Compound  System  Functional  Result
the gas-phase ligand exchange BBr3 + AlH3 → BHBr2 + AlH2Br  -  ωB97X-D3(BJ)  relative entropy ΔS of the singlet TS in step 2 of 2 at 298 K and 1 bar (separated reactants as zero) -132.5 J/(mol K); vibrational zero-point term in H(TS) − H(separated reactants) for elementary step 2 of 2 along the singlet route 13.8 kJ mol⁻¹
gas-phase silylation Ir(acac)(CO)2 + SiHCl3 → Ir(SiCl3)(CO)2 + Hacac  Hacac: acetylacetone (enol), acac: acetylacetonate  ωB97X-D3(BJ)  relative entropy ΔS of the singlet TS in step 2 of 2 at 298 K and 1 bar (separated reactants as zero) -164.4 J/(mol K); vibrational zero-point term in H(TS) − H(separated reactants) for elementary step 2 of 2 along the singlet route -4.9 kJ mol⁻¹
addition MoO2Cl2(g) + HCHO(g) → Mo(HCOO)(OH)Cl2(g)  -  ωB97X-D3(BJ)  relative entropy ΔS of the singlet TS in step 1 of 2 at 298 K and 1 bar (separated reactants as zero) -165.9 J/(mol K); vibrational zero-point term in H(TS) − H(separated reactants) for elementary step 1 of 2 along the singlet route 8.7 kJ mol⁻¹
the gas-phase reaction HfCp2Cl2 + SiH(OSiH3)3 → HfHCp2Cl + SiCl(OSiH3)3  second reactant: a molecular model of a hydride; surface modeled: silica  ωB97X-D3(BJ)  transition-state entropy at 298 K and 1 bar (relative to the separated reactants, singlet path) -208.0 J/(mol K); zero-point contribution to the transition-state enthalpy (relative to the separated reactants, singlet path) 2.3 kJ/mol
gas-phase formation of MoHF4 and BH2F from MoF5 and BH3 via ligand exchange  -  ωB97X-D3(BJ)  transition-state entropy at 298 K and 1 bar (relative to the separated reactants, doublet path, step 2 of 2) -124.6 J/(mol K); zero-point contribution to the transition-state enthalpy (relative to the separated reactants, doublet path, step 2 of 2) 8.7 kJ/mol
gas-phase reaction Hf(CH3O)3Cp + HOSiH2OSiH2OH → Hf(OSiH2OSiH2OH)(CH3O)3 + CpH  path: direct proton transfer from the second OH; second reactant: a molecular model of a pair of neighbouring silanols; surface modeled: silica  ωB97X-D3(BJ)  relative entropy ΔS of the singlet TS in step 1 of 2 at 298 K and 1 bar (separated reactants as zero) -229.7 J/(mol K); vibrational zero-point term in H(TS) − H(separated reactants) for elementary step 1 of 2 along the singlet route -6.8 kJ mol⁻¹
gas-phase formation of Pt(CH2CHCH2)Cl and SiH2ClCH2CHCH2 from Pt(CH2CHCH2)2 and SiH2Cl2 via ligand exchange  -  ωB97X-D3(BJ)  relative entropy ΔS of the singlet TS in step 1 of 2 at 298 K and 1 bar (separated reactants as zero) -174.1 J/(mol K); vibrational zero-point term in H(TS) − H(separated reactants) for elementary step 1 of 2 along the singlet route 4.7 kJ mol⁻¹
gas-phase reaction Ru(C2H5)Cp(CO)2 + B(OH)(OSiH3)2 → Ru(OB(OSiH3)2)Cp(CO)2 + C2H6  second reactant: a molecular model of boron's hydroxyl; surface modeled: silica  ωB97X-D3(BJ)  relative entropy ΔS of the singlet TS in step 2 of 2 at 298 K and 1 bar (separated reactants as zero) -178.3 J/(mol K); vibrational zero-point term in H(TS) − H(separated reactants) for elementary step 2 of 2 along the singlet route -3.2 kJ mol⁻¹
gas-phase protolysis Pt(MeCp)(CH3)3 + HI → Pt(MeCp)(CH3)2I + CH4  -  ωB97X-D3(BJ)  relative entropy ΔS of the singlet TS in step 1 of 2 at 298 K and 1 bar (separated reactants as zero) -173.0 J/(mol K); vibrational zero-point term in H(TS) − H(separated reactants) for elementary step 1 of 2 along the singlet route 5.5 kJ mol⁻¹
addition WOCl4(g) + BCl3(g) → W(BCl2O)Cl5(g)  -  ωB97X-D3(BJ)  relative entropy ΔS of the singlet TS in step 2 of 2 at 298 K and 1 bar (separated reactants as zero) -180.2 J/(mol K); vibrational zero-point term in H(TS) − H(separated reactants) for elementary step 2 of 2 along the singlet route 2.7 kJ mol⁻¹
gas-phase oxidative addition RhCp + SiH2Cl2 → Rh(SiH2Cl)CpCl  -  ωB97X-D3(BJ)  relative entropy ΔS of the singlet TS in step 2 of 2 at 298 K and 1 bar (separated reactants as zero) -178.1 J/(mol K); vibrational zero-point term in H(TS) − H(separated reactants) for elementary step 2 of 2 along the singlet route 3.8 kJ mol⁻¹
gas-phase formation of TiClI3 and BCl2I from TiI4 and BCl3 via ligand exchange  -  ωB97X-D3(BJ)  relative entropy ΔS of the singlet TS in step 1 of 2 at 298 K and 1 bar (separated reactants as zero) -158.4 J/(mol K); vibrational zero-point term in H(TS) − H(separated reactants) for elementary step 1 of 2 along the singlet route 0.1 kJ mol⁻¹
gas-phase silylation reaction Pt(CH3)2(CO)2 + SiH4 → Pt(SiH3)(CH3)(CO)2 + CH4  -  ωB97X-D3(BJ)  relative entropy ΔS of the singlet TS in step 1 of 2 at 298 K and 1 bar (separated reactants as zero) -146.4 J/(mol K); vibrational zero-point term in H(TS) − H(separated reactants) for elementary step 1 of 2 along the singlet route 5.1 kJ mol⁻¹
gas-phase formation of Ti(CH3)Br3 and Al(CH3)2Br from TiBr4 and Al(CH3)3 via ligand exchange  -  ωB97X-D3(BJ)  relative entropy ΔS of the singlet TS in step 2 of 2 at 298 K and 1 bar (separated reactants as zero) -173.3 J/(mol K); vibrational zero-point term in H(TS) − H(separated reactants) for elementary step 2 of 2 along the singlet route 5.3 kJ mol⁻¹
gas-phase reaction CoCp(CO)2 + Si(CH3)(OSiH3)3 → Co(CH3)(CO)2 + Si(OSiH3)3(cyclo[CHCHCHCHCH])  second reactant: a molecular model of a methyl; surface modeled: a low-k organosilicate  ωB97X-D3(BJ)  relative entropy ΔS of the singlet TS in step 1 of 2 at 298 K and 1 bar (separated reactants as zero) -218.7 J/(mol K); vibrational zero-point term in H(TS) − H(separated reactants) for elementary step 1 of 2 along the singlet route 2.5 kJ mol⁻¹
the gas-phase protolysis NbBr5 + N2H4 → Nb(NH2NH)Br4 + HBr  -  ωB97X-D3(BJ)  relative entropy ΔS of the singlet TS in step 2 of 2 at 298 K and 1 bar (separated reactants as zero) -169.2 J/(mol K); vibrational zero-point term in H(TS) − H(separated reactants) for elementary step 2 of 2 along the singlet route -6.9 kJ mol⁻¹